DFT results

According to DFT (r2SCAN), Mg3SnN (space group Pm-3m, cubic) has a ρ_calc of 4.12 g/cm3, an E_hull (compound itself excluded from the hull) of 91 meV/atom, a cohesion energy of 3.12 eV/atom and a N(EF) of 0.58 per eV per atom.
According to DFT (r2SCAN), Nb6Bi (space group Cmcm, orthorhombic) (spin polarisation off) has a ρ_calc of 8.99 g/cm3, a cohesion energy of 5.84 eV/atom and a N(EF) of 1.125 per eV per atom.
As measured, IrAs3 (Im-3) has a density of 9.12 g/cm³ (skutterudite). At the DFT (r2SCAN) level, skutterudite iridium triarsenide shows a ρ_calc of 8.97 g/cm3 and a cohesion energy of 4.43 eV/atom.
According to r2SCAN+rVV10, NaTlSe (space group P3m1, trigonal) has a ρ_calc of 5.87 g/cm3, an E_hull (compound itself excluded from the hull) of 77 meV/atom and a cohesion energy of 2.82 eV/atom.
According to DFT (r2SCAN), half-Heusler LiInGe (space group F-43m) has a ρ_calc of 5.12 g/cm3, an E_hull (compound itself excluded from the hull) of -74 meV/atom, a cohesion energy of 2.95 eV/atom and a N(EF) of 0.00 per eV per atom.
At the r2SCAN+rVV10 level, Li3Y4MgSn4Bi4 (space group P-42m) shows a ρ_calc of 6.99 g/cm3, an E_hull (compound itself excluded from the hull) of 58 meV/atom, a cohesion energy of 3.71 eV/atom and a N(EF) of 0.45 per eV per atom.
As measured, InSe (phase not stated) has a density of 5.55 g/cm³. At the r2SCAN+rVV10 level, rock-salt indium monoselenide (space group Fm-3m, cubic) shows a ρ_calc of 6.50 g/cm3, an E_hull (compound itself excluded from the hull) of 98 meV/atom, a cohesion energy of 3.23 eV/atom and a N(EF) of 0.50 per eV per atom.
At the r2SCAN+rVV10 level, ZnRu2Te5 (space group Imm2, orthorhombic) shows a ρ_calc of 7.78 g/cm3, an E_hull (compound itself excluded from the hull) of 170 meV/atom and a cohesion energy of 3.72 eV/atom.